First-principles data

sixfold-coordinated site on the α-AlF3 (01-12) surface, reaction Al(PEt3)* + 3 F* → Al vacancy + AlF3(PEt3)(g) at a top Al atom (originally bonded to 6 F), 1.92 nm² slab cell
functional: rev-vdW-DF2//r2SCAN+rVV10
remark: not checked against measurements; a state may be metastable
desorption energy (E_des) of the etch product: 4.93 eV

fluorinated α-Al2O3(0001), with 10.2 F per nm², reaction Al(OH)3* → Al vacancy + Al(OH)3(g) at a top Al atom (originally bonded to 3 F and 3 O), in a rebuilt form of the surface, 1.37 nm² cell
functional: HSE06-D3(BJ)//r2SCAN+rVV10
remark: not checked against measurements; a state may be metastable; the surface has many rebuilt forms, and lower ones may exist
desorption energy (E_des) of the etch product: 6.22 eV

amorphous-phase ZrF4, reaction ZrI3* + F* → Zr vacancy + ZrFI3(g) at a top Zr atom (originally bonded to 6 F), 1.39 nm² slab cell
functional: HSE06-D3(BJ)//r2SCAN+rVV10
remark: not checked against measurements; one site of one small amorphous model
desorption energy (E_des) of the etch product: 1.76 eV

fluorinated m-ZrO2(-111), F areal density 18.0 × 10¹⁴ cm⁻², reaction Zr(C2H5)* + 3 F* → Zr vacancy + ZrF3(C2H5)(g) at a top Zr atom (originally bonded to 6 F; already out on the surface, 6.4 Å from its lattice site), with surface reconstruction, 1.33 nm² surface cell
functional: rev-vdW-DF2//r2SCAN+rVV10
remark: not checked against measurements; includes a rearrangement of the surface; the surface has many rebuilt forms, and lower ones may exist; the surface is metastable, as it has a lower form
desorption energy (E_des) of the etch product: 1.72 eV

(10-10)-oriented LaCl3 surface, reaction La(CH3COO)3* → La vacancy + La(CH3COO)3(g) at a top La atom (originally bonded to 8 Cl), 1.96 nm² slab cell
functional: RPBE//r2SCAN+rVV10
remark: not checked against measurements
desorption energy (E_des) of the etch product: 1.61 eV